Simulation summary

Formula; System; Functional; Remark; Shortest Co-Mo distance from the solute [Å]; Bader charge of solute Co [e]; Hirshfeld magnetic moment on the Co solute atom [μB]; Voronoi volume V_V of solute Co [Å^3]
cobalt segregated at the Mo(110)∥Si-terminated 3C-SiC(111) coincidence interface; ground-state solute site, one solute per 0.84 nm² of interface, lattice-matched at 6:5 surface cells with a 19.5° twist, SiC strained by 2.3% and 0.2%; r²SCAN; an idealized interface, with no sites tried inside the SiC; 2.39; -0.46; 1.55; 14.9